Computed values

We ran SevenNet-0 (machine-learned potential) on monoclinic TlH3Cu2S2O10 in C2/m and found that its shear modulus (Hill average) is 16.50 GPa, its Young's modulus (Hill average) is 40.72 GPa, its Poisson's ratio (Hill average) is 0.234, its longitudinal speed of sound in a polycrystal is 3.289 km/s, its transverse speed of sound in a polycrystal is 1.939 km/s and its elastic Debye temperature is 281.5 K.

When cubic KTaO3 (under +0.75% shear between [110] and [001]) is calculated with HSE06+BSE, the refractive index at 589 nm with excitons is 2.375. In experiments on unstrained KTaO3 (Pm-3m), the refractive index is 2.216 (single crystal).

When orthorhombic Mn3Al5 in Cmmm is calculated with DFT-PBEsol, the energy of formation is -0.19 eV per atom.

We ran r²SCAN+rVV10 on trigonal TiNbSe2Te2 in P3m1 (using the HfNbSe2Te2 cell parameters) and found that its density of states within about 0.2 eV of the Fermi level is 0.597 states/eV per atom.

We ran PBEsol+DMFT on tetragonal Co2Ni3 in I4/mmm (using the Rh2Ni3 cell parameters) and found that its largest lasting moment of a d shell in the paramagnet is 1.496 μB, its largest instantaneous moment of a d shell is 1.835 μB and its mass enhancement of the quasiparticles is 3.948.

We ran SG4 on monoclinic Hg3Zn3Se4Te2 in Cm (+1.6% biaxial strain parallel to (100), zero out-of-plane strain) and found that its energy relative to the unstrained cell is 4.549 meV/atom and its mean in-plane stress, positive in tension is 1.688 GPa.

We ran DFT-r2SCAN on tetragonal Ca2NiCd3Ga4 in P-4m2 and found that its density is 6.010 g/cm³, its mean distance to the nearest neighbour is 2.747 Å, its lattice constant a is 4.221 Å, its lattice constant c is 11.71 Å and its mean distance from the Cd site to its first shell of neighbours is 2.677 Å.

We ran DFT-r2SCAN on BaHfSe3 in Amm2 and found that its onset of strong absorption (10 per μm) is 1.689 eV, its reflectance at 589 nm is 33.22 %, its refractive index at 589 nm is 3.486, its extinction coefficient at 589 nm is 0.871, its refractive index at 193 nm is 2.294 and its extinction coefficient at 193 nm is 1.634.